DFT results

ZrTi2O6 [C2], -0.75% biaxial strain in the (100) plane by DFT-PBEsol -> theoretical lowest direct band-gap energy E_dir 3.864 eV
Cu4In3ScO8 [P2/m] by DFT-HSE06 -> theoretical lowest direct band-gap energy E_dir 2.159 eV